{"formula": "Sr3ScInSb4", "sg": "P2/m", "xc": "r²SCAN", "density [g cm⁻³]": 4.81, "energy relative to competing phases [meV atom⁻¹]": 56, "cohesive energy [eV/atom]": 3.47}
{"formula": "Bi1 O5 Ti2", "sg": "P-1", "xc": "r²SCAN+U+rVV10", "density [g cm⁻³]": 6.25, "energy relative to competing phases [meV atom⁻¹]": 40, "DOS(EF) [per eV per atom]": 0.04}
{"formula": "Ca2 Ga1 N5 Zr2", "sg": "P3m1", "xc": "r²SCAN", "density [g cm⁻³]": 5.15, "energy relative to competing phases [meV atom⁻¹]": 52, "cohesive energy [eV/atom]": 5.73}
{"formula": "As1 Fe3 O6", "sg": "R3", "xc": "r²SCAN+U", "density [g cm⁻³]": 4.15}
{"formula": "Al2 C1", "sg": "P21/c", "xc": "r²SCAN", "density [g cm⁻³]": 2.84, "energy relative to competing phases [meV atom⁻¹]": 57, "cohesive energy [eV/atom]": 5.05, "DOS(EF) [per eV per atom]": 0.10}
{"formula": "Cs3 I5 Li2", "sg": "Pnma", "xc": "r²SCAN", "density [g cm⁻³]": 3.83, "energy relative to competing phases [meV atom⁻¹]": 19, "cohesive energy [eV/atom]": 2.76}
{"formula": "O4 Ru1 Tl1", "sg": "P2", "xc": "r²SCAN", "density [g cm⁻³]": 7.94, "energy relative to competing phases [meV atom⁻¹]": 27, "cohesive energy [eV/atom]": 4.22, "DOS(EF) [per eV per atom]": 0.10}
{"formula": "In2 Ni1 Pt5", "sg": "I4/mmm", "xc": "r²SCAN", "density [g cm⁻³]": 16.67, "energy relative to competing phases [meV atom⁻¹]": 27, "cohesive energy [eV/atom]": 5.12, "DOS(EF) [per eV per atom]": 0.61}
{"formula": "Ni1 O5 Sc2", "sg": "P42/mbc", "xc": "r²SCAN+U", "density [g cm⁻³]": 4.37, "energy relative to competing phases [meV atom⁻¹]": 105}
{"formula": "GaAlTiO5", "sg": "P2/c", "case": "no spin", "xc": "r²SCAN+U", "density [g cm⁻³]": 4.34}
{"formula": "Sr7Nb5O18", "sg": "P21/c", "xc": "GGA-PBEsol", "density [g cm⁻³]": 5.63, "energy relative to competing phases [meV atom⁻¹]": 31, "DOS(EF) [per eV per atom]": 0.21}
{"formula": "Ag2 Nb1 Ta1 Te5", "sg": "C2/m", "xc": "r²SCAN+rVV10", "density [g cm⁻³]": 8.15, "energy relative to competing phases [meV atom⁻¹]": 51, "cohesive energy [eV/atom]": 4.08, "DOS(EF) [per eV per atom]": 0.27}
{"formula": "Zr2SbO6", "sg": "Cc", "xc": "r²SCAN", "density [g cm⁻³]": 6.09, "energy relative to competing phases [meV atom⁻¹]": 36, "cohesive energy [eV/atom]": 6.40}
{"formula": "In2Al", "sg": "P-1", "xc": "r²SCAN", "density [g cm⁻³]": 6.14, "cohesive energy [eV/atom]": 2.78, "DOS(EF) [per eV per atom]": 0.39}
{"formula": "Cs4 Fe3 Mn1 O8", "sg": "P21212", "xc": "HSE", "density [g cm⁻³]": 5.00, "energy relative to competing phases [meV atom⁻¹]": 43}
{"formula": "O5 V3", "sg": "Cmcm", "xc": "r²SCAN+U", "density [g cm⁻³]": 4.32, "energy relative to competing phases [meV atom⁻¹]": 12, "DOS(EF) [per eV per atom]": 0.27, "lab value": "O5 V3 (low-temperature phase, P2/c): density 4.72 g/cm³ (298 K, calculated from X-ray cell)"}
{"formula": "Ir1 S4 Sn1", "sg": "Pbcm", "xc": "r²SCAN+rVV10", "density [g cm⁻³]": 5.69, "energy relative to competing phases [meV atom⁻¹]": 21, "cohesive energy [eV/atom]": 4.40}
{"formula": "Ge1 O7 Ru1 Te1", "sg": "C2", "xc": "r²SCAN+rVV10", "density [g cm⁻³]": 6.65, "cohesive energy [eV/atom]": 4.59}
{"formula": "As1 Cd1 Rb1", "sg": "Pnma", "xc": "r²SCAN+rVV10", "density [g cm⁻³]": 5.63, "energy relative to competing phases [meV atom⁻¹]": 41, "cohesive energy [eV/atom]": 2.24}
{"formula": "PtWSe4", "sg": "C2/m", "xc": "r²SCAN+rVV10", "density [g cm⁻³]": 9.02, "energy relative to competing phases [meV atom⁻¹]": 75, "cohesive energy [eV/atom]": 4.67, "DOS(EF) [per eV per atom]": 0.25}
{"formula": "Cu3 Fe1 O9 Rh4", "sg": "P-6m2", "xc": "r²SCAN+U", "density [g cm⁻³]": 6.77, "energy relative to competing phases [meV atom⁻¹]": 17}
{"formula": "NiPt2CuGe4", "sg": "P2/m", "xc": "r²SCAN+rVV10", "density [g cm⁻³]": 10.61, "cohesive energy [eV/atom]": 4.98, "DOS(EF) [per eV per atom]": 0.348}
{"formula": "Pt2 Se4 Te1", "sg": "Pm", "xc": "r²SCAN+rVV10", "density [g cm⁻³]": 8.82, "energy relative to competing phases [meV atom⁻¹]": 20, "cohesive energy [eV/atom]": 4.01, "DOS(EF) [per eV per atom]": 0.17}
{"formula": "Al8 Mn5", "sg": "I-43m", "xc": "r²SCAN", "density [g cm⁻³]": 4.41, "energy relative to competing phases [meV atom⁻¹]": 11, "cohesive energy [eV/atom]": 3.73, "DOS(EF) [per eV per atom]": 0.35}